Calculated properties

| compound | system | theory | remark | energy relative to the bulk β (C2/m) phase and free H2O at 0 K [meV per cation] | energy of the crystal that it was cut from relative to the bulk β (C2/m) phase [meV per cation] |
|---|---|---|---|---|---|
| free-standing (11-20)-cut membrane of corundum-structured Ga2O3 (R-3c) comprising 6 cationic layers | planes indexed using lattice constants 5.0, 5.0, 13.4 Å, after adsorption of 2 H2O on each face of the 39 Å² cell | one-shot HSE06 on r²SCAN+rVV10 orbitals and geometries | not checked against measurements | 128.6 | 72.4 |